Simulation summary

crystal; case; functional; remark; log10 θ_eq of the intact molecule at 250 °C, neglecting reactions
bare amorphous HfO2; MoF6 adsorbed, 1.19 nm² cell, gas at 10 Pa; transition-state theory on ωB97M-V//r2SCAN+rVV10; "not checked against measurements; a lower, reacted state exists; includes a rearrangement of the surface; one patch of a glass that a learned potential made"; 0.0
a-SiO2 with an OH site density of 4.1 sites/nm²; bis(cyclopentadienyl)nickel adsorbed, surface cell area 1.45 nm², p = 10 Pa; transition-state theory on ωB97M-V//r2SCAN+rVV10; "not checked against measurements; one patch of a glass that a learned potential made; the slab has a lower form"; -4.7
bare TiN(100); "Mo(CO)6 adsorbed on a full inhibitor layer of thiophene (bound by thiophene → C4H3S* + ½ H2; 3.9 per nm²), less one molecule per cell,, 1.78 nm² cell, gas at 10 Pa"; transition-state theory on optB88-vdW//r2SCAN+rVV10; "not checked against measurements; with estimated vibrations"; -3.8
bare Ru(0001) surface; "bis(cyclopentadienyl)cobalt adsorbed on a full inhibitor layer of butanethiol (bound by BuSH → C4H9S* + ½ H2; 5.7 per nm²), less one molecule per cell,, surface cell area 1.57 nm², p = 10 Pa"; transition-state theory on r2SCAN+rVV10; "not checked against measurements; with estimated vibrations"; -8.2